Task: estimate the r²SCAN result for a thin (110)-oriented layer of TaPt (~9 Å thick ({11-22} of the parent hexagonal lattice), outermost Pt replaced by Cu).
Answer: workfunction 4.35 eV

Q: What does HSE give for a thin (110)-oriented layer of TaPd2Zn (t ≈ 8 Å, outermost Pd atoms replaced with Rh)?
A: The workfunction is 4.63 eV.